compound; space group; system; theory; result
Ag8GaZn2; C2/m, #12; -; r2SCAN; "unit-cell edge length a 14.27 Å; b 4.153 Å; length of lattice vector c 6.438 Å; crystal density 9.700 g/cm^3; nearest-neighbor distance averaged over all atoms 2.743 Å; β (conventional cell) 107.4 °"
Ca2Ge4IrRh; Amm2, #38; Al incorporated on the Ge sublattice (next to 1 Ge, 2 Ir and 1 Rh), substitution level 1/16; r2SCAN; "unit-cell edge length a 6.867 Å; b 4.130 Å; length of lattice vector c 10.67 Å; average distance from the impurity site to the 4 nearest atoms 2.566 Å; relative change in volume per atom -0.369 %"
ordered W0.5Mo0.5SSe; P-6m2, #187; Cl incorporated on the S sublattice, substitution level 1/8; r2SCAN+D3(BJ); "unit-cell edge length a 3.249 Å; length of lattice vector c 12.67 Å; average distance from the impurity site to the 3 nearest atoms 2.532 Å; relative change in volume per atom 0.853 %"
GeTiV; P4/nmm, #129; Si incorporated on the Ge sublattice, substitution level 1/8; r2SCAN; "unit-cell edge length a 3.567 Å; length of lattice vector c 7.021 Å; average distance from the impurity site to the 9 nearest atoms 2.570 Å; relative change in volume per atom -0.500 %"
B3Ru2; P63/mmc, #194; In incorporated on the Ru sublattice, substitution level 1/16; r2SCAN; "unit-cell edge length a 2.926 Å; length of lattice vector c 12.88 Å; average distance from the impurity site to the 7 nearest atoms 2.369 Å; relative change in volume per atom 2.092 %"
In2Ga4P3As3; P1; -; r2SCAN; "unit-cell edge length a 4.013 Å; b 6.636 Å; length of lattice vector c 10.68 Å"
Pb3Se2SnTe2; R3m, #160; -; r2SCAN; "unit-cell edge length a 4.466 Å; length of lattice vector c 43.74 Å"
InNb3Ru4; R-3m, #166; Pt incorporated on the Ru sublattice (next to 1 In, 7 Nb and 6 Ru), substitution level 1/16; r2SCAN; "unit-cell edge length a 4.468 Å; length of lattice vector c 22.18 Å; average distance from the impurity site to the 14 nearest atoms 2.977 Å; relative change in volume per atom 0.611 %"
Y2Ni3ZnGe4; P-4m2; In substituting for Zn, 1 in 4; r2SCAN; "unit-cell edge length a 4.059 Å; length of lattice vector c 9.984 Å; average distance from the impurity site to the 4 nearest atoms 2.613 Å; relative change in volume per atom 1.373 %"
ordered La7In0.5Al0.5; P4/mmm, #123; -; r2SCAN; "unit-cell edge length a 7.216 Å; length of lattice vector c 10.54 Å"
CdCu2S4Si; Pmn21, #31; Gd incorporated on the Cd sublattice, substitution level 1/4; PBEsol; "unit-cell edge length a 7.760 Å; b 6.331 Å; length of lattice vector c 6.143 Å; average distance from the impurity site to the 4 nearest atoms 2.710 Å; relative change in volume per atom 1.122 %"
InGa2Al3As6; R3; C substituting for As (site 3 of 4), 1 in 24; r2SCAN; "unit-cell edge length a 6.950 Å; length of lattice vector c 19.82 Å; average distance from the impurity site to the 4 nearest atoms 2.022 Å; relative change in volume per atom -2.727 %"
Pt5RhTa6; Immm, #71; -; r2SCAN; "unit-cell edge length a 3.971 Å; b 8.138 Å; length of lattice vector c 11.90 Å"
SnSi5C6; Pmm2; -; r2SCAN; "unit-cell edge length a 3.153 Å; b 9.505 Å; length of lattice vector c 4.466 Å"
CdTe3Zn2; C2221, #20; Hg incorporated on the Zn sublattice (site 2 of 2), substitution level 1/8; r2SCAN; "unit-cell edge length a 6.323 Å; b 18.79 Å; length of lattice vector c 6.303 Å; average distance from the impurity site to the 4 nearest atoms 2.825 Å; relative change in volume per atom 1.780 %"
Mg3Pt3Al2; P63/mcm; Sn substituting for Al, 1 in 8; r2SCAN; "unit-cell edge length a 7.645 Å; length of lattice vector c 5.294 Å; average distance from the impurity site to the 8 nearest atoms 2.753 Å; relative change in volume per atom 1.797 %"
BaAg4Zn; P-6m2; -; r2SCAN; "unit-cell edge length a 5.924 Å; length of lattice vector c 4.381 Å; crystal density 7.909 g/cm^3; nearest-neighbor distance averaged over all atoms 2.875 Å; average nearest-neighbor distance around Ba (CN = 18) 3.596 Å"
IrTa4W3; Pmmm, #47; Zr incorporated on the Ta sublattice (next to 2 Ir and 6 W), substitution level 1/16; r2SCAN; "unit-cell edge length a 3.243 Å; b 4.552 Å; length of lattice vector c 9.058 Å; average distance from the impurity site to the 8 nearest atoms 2.823 Å; relative change in volume per atom 0.589 %"
Fr2PdBr6; Fm-3m; -; HSE06; "unit-cell edge length a 11.09 Å; crystal density 5.020 g/cm^3; nearest-neighbor distance averaged over all atoms 2.800 Å; minimum distance between any two atoms 2.476 Å"
bromine(I) chloride (BrCl); Cmcm, #63; -; r2SCAN+D3(BJ); "unit-cell edge length a 6.473 Å; b 4.620 Å; length of lattice vector c 7.701 Å"
AgAu3La2Si4; P-4m2, #115; -; r2SCAN; "unit-cell edge length a 4.391 Å; length of lattice vector c 10.27 Å"
In7GaAs4Sb4; Pm; Te substituting for As (site 4 of 4), 1 in 8; r2SCAN; "unit-cell edge length a 7.730 Å; b 4.510 Å; length of lattice vector c 14.78 Å; average distance from the impurity site to the 4 nearest atoms 2.913 Å; relative change in volume per atom 2.203 %"
AgHg2InS4; I-42m, #121; Zn incorporated on the Hg sublattice, substitution level 1/8; r2SCAN; "unit-cell edge length a 5.875 Å; length of lattice vector c 11.52 Å; average distance from the impurity site to the 4 nearest atoms 2.360 Å; relative change in volume per atom -1.839 %"
AuNiPdSn2; P3m1, #156; Pb incorporated on the Sn sublattice (next to 3 Ni and 3 Pd), substitution level 1/12; r2SCAN; "unit-cell edge length a 4.402 Å; length of lattice vector c 10.95 Å; average distance from the impurity site to the 6 nearest atoms 2.706 Å; relative change in volume per atom 0.844 %"